O5 Se2 Yb2 Zr2 (I4/mmm, tetragonal); r2SCAN meta-GGA; n(Yb 5d) per atom summed over filled states: 1.4; barycentre of the filled part of the Yb 5d band referenced to the Fermi energy: -3.61 eV; n(Yb 4f) per atom summed over filled states: 13.4; barycentre of the filled part of the Yb 4f band referenced to the Fermi energy: -1.10 eV; n(Zr 4d) per atom summed over filled states: 1.8; barycentre of the filled part of the Zr 4d band referenced to the Fermi energy: -5.00 eV
Ga1 Mg2 (Cmcm, orthorhombic); r2SCAN meta-GGA; n(Ga 4s) per atom summed over filled states: 1.7; barycentre of the filled part of the Ga 4s band referenced to the Fermi energy: -6.14 eV; n(Ga 4p) per atom summed over filled states: 3.3; barycentre of the filled part of the Ga 4p band referenced to the Fermi energy: -2.76 eV
Cl6 In2 Sn1 Tl2 (C2/m, monoclinic); r2SCAN+rVV10; n(Tl 6s) per atom summed over filled states: 1.9; VBM-referenced center of mass of the occupied Tl 6s partial DOS: -4.15 eV; n(Tl 6p) per atom summed over filled states: 0.8; n(In 5s) per atom summed over filled states: 1.8; VBM-referenced center of mass of the occupied In 5s partial DOS: -2.53 eV; n(In 5p) per atom summed over filled states: 0.9
Bi4 Ge1 Se7 (P$\bar{3}$m1, trigonal); r2SCAN+rVV10; n(Se 4p) per atom summed over filled states: 4.5; VBM-referenced center of mass of the occupied Se 4p partial DOS: -2.55 eV
Co1 Fe2 V1 (P4/mmm, tetragonal); r2SCAN meta-GGA; n(V 3d) per atom summed over filled states: 4.0; barycentre of the filled part of the V 3d band referenced to the Fermi energy: -2.76 eV; n(Fe 3d) per atom summed over filled states: 6.7; barycentre of the filled part of the Fe 3d band referenced to the Fermi energy: -3.42 eV; n(Co 3d) per atom summed over filled states: 7.7; barycentre of the filled part of the Co 3d band referenced to the Fermi energy: -3.05 eV
Ge6 V6 Y1 (Immm, orthorhombic); r2SCAN meta-GGA; n(Y 4d) per atom summed over filled states: 2.4; barycentre of the filled part of the Y 4d band referenced to the Fermi energy: -2.65 eV; n(V 3d) per atom summed over filled states: 4.0; barycentre of the filled part of the V 3d band referenced to the Fermi energy: -1.57 eV; n(Ge 4s) per atom summed over filled states: 1.4; barycentre of the filled part of the Ge 4s band referenced to the Fermi energy: -8.70 eV
Mo1 Ni4 Pt3 (Immm, orthorhombic); r2SCAN meta-GGA; n(Mo 4d) per atom summed over filled states: 5.2; barycentre of the filled part of the Mo 4d band referenced to the Fermi energy: -3.53 eV; n(Ni 3d) per atom summed over filled states: 8.8; barycentre of the filled part of the Ni 3d band referenced to the Fermi energy: -2.00 eV; n(Pt 5d) per atom summed over filled states: 8.9; barycentre of the filled part of the Pt 5d band referenced to the Fermi energy: -4.26 eV
Nb2AuC (R-3m); r2SCAN meta-GGA; n(Nb 4d) per atom summed over filled states: 4.1; barycentre of the filled part of the Nb 4d band referenced to the Fermi energy: -3.21 eV; n(Au 5d) per atom summed over filled states: 9.6; barycentre of the filled part of the Au 5d band referenced to the Fermi energy: -4.70 eV; n(C 2p) per atom summed over filled states: 3.2; barycentre of the filled part of the C 2p band referenced to the Fermi energy: -4.69 eV
Yb2ZnSe4 (Fd-3m); r2SCAN+rVV10; n(Yb 5d) per atom summed over filled states: 1.9; n(Yb 4f) per atom summed over filled states: 13.3; barycentre of the filled part of the Yb 4f band referenced to the Fermi energy: -1.39 eV; n(Zn 3d) per atom summed over filled states: 10; barycentre of the filled part of the Zn 3d band referenced to the Fermi energy: -6.38 eV; n(Se 4p) per atom summed over filled states: 4.7
Pd1 Sb1 Sr1 (P$\bar{6}$m2, hexagonal); r2SCAN+rVV10; n(Pd 4d) per atom summed over filled states: 9.5; barycentre of the filled part of the Pd 4d band referenced to the Fermi energy: -2.77 eV; n(Sb 5s) per atom summed over filled states: 1.7; barycentre of the filled part of the Sb 5s band referenced to the Fermi energy: -9.34 eV; n(Sb 5p) per atom summed over filled states: 4.1; barycentre of the filled part of the Sb 5p band referenced to the Fermi energy: -2.35 eV
Ag1 Au4 Mg2 Y1 (R$\bar{3}$m, rhombohedral); r2SCAN meta-GGA; n(Y 4d) per atom summed over filled states: 2.2; barycentre of the filled part of the Y 4d band referenced to the Fermi energy: -2.74 eV; n(Ag 4d) per atom summed over filled states: 9.9; barycentre of the filled part of the Ag 4d band referenced to the Fermi energy: -4.80 eV; n(Au 5d) per atom summed over filled states: 9.7; barycentre of the filled part of the Au 5d band referenced to the Fermi energy: -4.86 eV
Cl6 Cs1 Sb1 (C2/c, monoclinic); r2SCAN+rVV10; n(Cs 5p) per atom summed over filled states: 6.0; VBM-referenced center of mass of the occupied Cs 5p partial DOS: -5.65 eV; n(Sb 5s) per atom summed over filled states: 1.3; VBM-referenced center of mass of the occupied Sb 5s partial DOS: -9.99 eV; n(Sb 5p) per atom summed over filled states: 2.2; n(Cl 3p) per atom summed over filled states: 5.4